the gas-phase reaction Hf(CH3)2Cp2 + SiF(OH)(OSiH3)2 → Hf(OSiF(OSiH3)2)(CH3)Cp2 + CH4 (second reactant: a molecular model of a silanol beside a fluoride; surface modeled: silica) was studied in ωB97X-D3(BJ), where its reacting Hf-C bond length in reactant 1 equals 2.25 Å, its Mayer bond order of the first reactant's reacting hafnium–carbon bond equals 1.07, its net charge on the Hf atom in reactant 1 by Hirshfeld partitioning equals 0.53 e, its d(H–O) of the reacting bond in the second reactant equals 0.96 Å and its H–O Mayer bond order in the second reactant (reacting bond) equals 0.93.
Within ωB97X-D3(BJ), the transition state of the gas-phase reaction Hf(N(CH3)2)3Cp + SiH3NHSiH3 → Hf(N(SiH3)2)(N(CH3)2)3 + CpH (singlet path; second reactant: a molecular model of an imide bridge; surface modeled: silicon nitride) is found to have a r_Hf–C (breaking bond) of 2.78 Å, a MBO(Hf–C) for the breaking bond of 0.64, a r_H–N (breaking bond) of 1.40 Å, a MBO(H–N) for the breaking bond of 0.27, an incipient Hf–N bond distance of 2.22 Å and a Mayer bond index for the forming Hf-N bond of 0.57.
the transition state of the gas-phase reaction Hf(CH3)2Cp2 + Si(OH)(NH2)3 → Hf(OSi(NH2)3)(CH3)2Cp + CpH (singlet path; second reactant: a molecular model of a silanol on nitride; surface modeled: silicon nitride) was studied in ωB97X-D3(BJ), where its r_Hf–C (breaking bond) equals 2.69 Å, its MBO(Hf–C) for the breaking bond equals 0.61, its r_H–O (breaking bond) equals 1.25 Å, its MBO(H–O) for the breaking bond equals 0.35, its incipient Hf–O bond distance equals 2.11 Å and its Mayer bond index for the forming Hf-O bond equals 0.58.
gaseous Hf(tBu)(OMe)3⁺ (doublet, cation of: (tert-butyl)trimethoxohafnium) was studied in ωB97X-D3(BJ), where its Hf–C interatomic distance (central atom to ligand) equals 2.422 Å, its Hf–O interatomic distance (central atom to ligand) equals 1.895 Å, its smallest C–Hf–O bond angle equals 105 deg, its θ$_{max}$(C–Hf–O) equals 106 deg and its angle between two Hf–O bonds equals 113 deg.
the gas-phase reaction Hf(N(CH3)2)3Cp + Si(NH2)4 → Hf(NHSi(NH2)3)(N(CH3)2)3 + CpH (second reactant: a molecular model of an amino group; surface modeled: silicon nitride) was studied in ωB97X-D3(BJ), where its reacting Hf-C bond length in reactant 1 equals 2.51 Å, its Mayer bond order of the first reactant's reacting hafnium–carbon bond equals 1.60, its net charge on the Hf atom in reactant 1 by Hirshfeld partitioning equals 0.63 e, its d(H–N) of the reacting bond in the second reactant equals 1.01 Å and its H–N Mayer bond order in the second reactant (reacting bond) equals 0.95.
Within ωB97X-D3(BJ), gaseous HfMe4⁻ (doublet, anion of: tetramethylhafnium) (remark: the ion is at best metastable) is found to have a Hf–C interatomic distance (central atom to ligand) of 2.298 Å, a minimum bond angle θ(C–Hf–C) of 97 deg and a θ$_{max}$(C–Hf–C) of 138 deg.
the transition state of the gas-phase reaction HfCpCl3 + SiH(NH2)3 → HfHCl3 + Si(NH2)3(cyclo[CHCHCHCHCH]) (singlet path; second reactant: a molecular model of a hydride on nitride; surface modeled: silicon nitride) was studied in ωB97X-D3(BJ) (remark: another of the model's groups binds in the highest saddle, which may lie too low), where its r_Hf–C (breaking bond) equals 2.55 Å, its MBO(Hf–C) for the breaking bond equals 0.50, its r_Si–H (breaking bond) equals 1.62 Å, its MBO(Si–H) for the breaking bond equals 0.55, its incipient Hf–H bond distance equals 2.05 Å and its Mayer bond index for the forming Hf-H bond equals 0.40.
the transition state of the gas-phase reaction Hf(CH3)2Cp2 + HOSiH2OSiH2OH → Hf(OSiH2OSiH2OH)(CH3)Cp2 + CH4 (singlet path; path: proton relay through the neighboring OH; second reactant: a molecular model of a pair of neighbouring silanols; surface modeled: silica) was studied in ωB97X-D3(BJ), where its r_Hf–C (breaking bond) equals 2.49 Å, its MBO(Hf–C) for the breaking bond equals 0.63, its H-O distance (shorter breaking bond) equals 0.96 Å, its H-O Mayer bond order (shorter breaking bond) equals 0.90, its H-O distance (longer breaking bond) equals 1.09 Å and its H-O Mayer bond order (longer breaking bond) equals 0.53.
the gas-phase reaction Hf(CH3)2Cp2 + SiH(OSiH3)3 → Hf(Si(OSiH3)3)(CH3)2Cp + CpH (second reactant: a molecular model of a hydride; surface modeled: silica) was studied in ωB97X-D3(BJ), where its reacting Hf-C bond length in reactant 1 equals 2.50 Å, its Mayer bond order of the first reactant's reacting hafnium–carbon bond equals 1.67, its net charge on the Hf atom in reactant 1 by Hirshfeld partitioning equals 0.53 e, its d(H–Si) of the reacting bond in the second reactant equals 1.47 Å and its H–Si Mayer bond order in the second reactant (reacting bond) equals 0.97.
Within ωB97X-D3(BJ), the gas-phase reaction Hf(CH3O)3Cp + HOSiH2OSiH2OH → Hf(OSiH2OSiH2OH)(CH3O)3 + CpH (second reactant: a molecular model of a pair of neighbouring silanols; surface modeled: silica) is found to have a reacting Hf-C bond length in reactant 1 of 2.51 Å, a Mayer bond order of the first reactant's reacting hafnium–carbon bond of 1.56, a net charge on the Hf atom in reactant 1 by Hirshfeld partitioning of 0.73 e, a H-O distance (shorter reacting bond in the second reactant) of 0.96 Å, a H-O Mayer bond order (shorter reacting bond in the second reactant) of 0.94 and a H-O distance (longer reacting bond in the second reactant) of 0.97 Å.
Within ωB97X-D3(BJ), the gas-phase reaction Hf(CH3)2Cp2 + SiH3OH → Hf(OSiH3)(CH3)2Cp + CpH (second reactant: a molecular model of a lone silanol, in its smallest model; surface modeled: silica) is found to have a reacting Hf-C bond length in reactant 1 of 2.50 Å, a Mayer bond order of the first reactant's reacting hafnium–carbon bond of 1.67, a net charge on the Hf atom in reactant 1 by Hirshfeld partitioning of 0.53 e, a d(H–O) of the reacting bond in the second reactant of 0.96 Å and a H–O Mayer bond order in the second reactant (reacting bond) of 0.94.
Within ωB97X-D3(BJ), the transition state of the gas-phase reaction Hf(CH3)2Cp2 + Si(NH2)4 → Hf(NHSi(NH2)3)(CH3)2Cp + CpH (singlet path; second reactant: a molecular model of an amino group; surface modeled: silicon nitride) (remark: another of the model's groups binds in the highest saddle, which may lie too low) is found to have a r_Hf–C (breaking bond) of 3.18 Å, a MBO(Hf–C) for the breaking bond of 0.39, a r_H–N (breaking bond) of 1.37 Å, a MBO(H–N) for the breaking bond of 0.32, an incipient Hf–N bond distance of 2.24 Å and a Mayer bond index for the forming Hf-N bond of 0.63.
Within ωB97X-D3(BJ), the transition state of the gas-phase reaction HfCpCl3 + SiH(OSiH3)3 → HfHCl3 + Si(OSiH3)3(cyclo[CHCHCHCHCH]) (singlet path; second reactant: a molecular model of a hydride; surface modeled: silica) (remark: another of the model's groups binds in the highest saddle, which may lie too low) is found to have a r_Hf–C (breaking bond) of 2.37 Å, a MBO(Hf–C) for the breaking bond of 0.91, a r_Si–H (breaking bond) of 1.52 Å, a MBO(Si–H) for the breaking bond of 0.67, an incipient Hf–H bond distance of 2.14 Å and a Mayer bond index for the forming Hf-H bond of 0.27.
the transition state of the gas-phase reaction Hf(CH3)2Cp2 + cyclo[NHSiH2NHSiH2] → Hf(cyclo[NSiH2NHSiH2])(CH3)Cp2 + CH4 (singlet path; second reactant: a molecular model of a silazane ring of two Si; surface modeled: silicon nitride) was studied in ωB97X-D3(BJ), where its r_Hf–C (breaking bond) equals 2.61 Å, its MBO(Hf–C) for the breaking bond equals 0.65, its r_H–N (breaking bond) equals 1.22 Å, its MBO(H–N) for the breaking bond equals 0.37, its incipient Hf–N bond distance equals 2.29 Å and its Mayer bond index for the forming Hf-N bond equals 0.48.
the transition state of the gas-phase reaction HfCpCl3 + SiCl(OSiH3)3 → HfCl4 + Si(OSiH3)3(cyclo[CHCHCHCHCH]) (singlet path; second reactant: a molecular model of a chloride; surface modeled: silica) was studied in ωB97X-D3(BJ), where its r_Hf–C (breaking bond) equals 2.54 Å, its MBO(Hf–C) for the breaking bond equals 1.36, its r_Si–Cl (breaking bond) equals 2.96 Å, its MBO(Si–Cl) for the breaking bond equals 0.18, its incipient Hf–Cl bond distance equals 2.42 Å and its Mayer bond index for the forming Hf-Cl bond equals 0.90.
Within ωB97X-D3(BJ), gaseous HfMeF3⁻ (doublet, anion of: trifluoro(methyl)hafnium) is found to have a R_Hf–C of 2.273 Å, a distance from the Hf centre to the nearest ligand F atom of 1.969 Å, a longest Hf(center)–F(ligand) distance of 1.985 Å, a smallest C–Hf–F bond angle of 91 deg, a θ$_{max}$(C–Hf–F) of 129 deg and a minimum bond angle θ(F–Hf–F) of 96 deg.